Calculated properties

Compound  Space group  System  Method  Remark  Result
trigonal HfTa3Nb2N6  #156  neutral antisite hafnium on the tantalum sublattice (HfTa) (site 3 of 3), 48-atom simulation cell, with respect to the elemental phases  PET-OMAD-S (machine-learned potential)  -  formation enthalpy -1.14 eV
TiVSn2S8  P2/m  sheet, 2 layers  HSE06+D3(BJ)  doubtful  electron affinity χ 5.97 eV
monoclinic MgCd2HgS4  #6  antimony dopant on a magnesium site (SbMg), 1-in-4 replacement  PBEsol+D3  doubtful: it includes the strain energy of another functional's geometry  substitution energy E_sub 4.33 eV
monoclinic LaZnAl(110) surface  #12  film thickness 11.8 Å  BLYP  -  E_vac − E_F 2.37 eV
trigonal In3GaAl4N8  #156  phosphorus dopant on a nitrogen site (PN) (site 2 of 8), 1-in-32 replacement  r²SCAN  -  substitution energy E_sub 1.32 eV
orthorhombic NiPdSn8  #21  -  r²SCAN  -  ρ_calc 7.881 g/cc; mean nearest-neighbour (NN) spacing 2.721 Å; length of lattice vector a 6.374 Å; cell length b 11.57 Å; lattice constant c 6.370 Å; average bond length from Pd to its 8 closest atoms 2.809 Å
hexagonal Sc3RuAl3Sn2(10-10) surface  #189  film thickness 12.0 Å  GGA-PBEsol  -  calculated energy gap 0.00 eV
hexagonal V4ZnGeC2(11-20) surface  #187  film thickness 4.4 Å  HSE  -  density of electronic states g(E) within roughly 0.2 eV on either side of the Fermi level 0.348 states/eV per atom
BaSr2Fe2SnO9  P-3m1  -  r²SCAN  -  cell volume per atom 12.3 A^3/atom
cubic MoAl(001) surface  #227  film thickness 4.6 Å  r²SCAN  -  mean nearest-neighbour (NN) spacing 2.677 Å; height difference between the highest and lowest nuclei in the film 3.086 Å; closest atom–atom distance 2.676 Å
AgAl7  P4/mmm  neutral Al vacancy (site 1 of 4), 32-atom cell  GGA-PBEsol  -  density of electronic states g(E) within roughly 0.4 eV on either side of the Fermi level 0.385 states/eV per atom
tetragonal SrAg6As2  #123  copper dopant on a silver site (CuAg) (site 1 of 3), 1-in-24 replacement  r²SCAN  -  density of electronic states g(E) within roughly 0.4 eV on either side of the Fermi level 0.296 states/eV per atom